DFT results

DFT (PBE) gives ClHgLiO in Pmma, #51 a magnetic moment per atom of 0.00 Bohr magnetons per atom.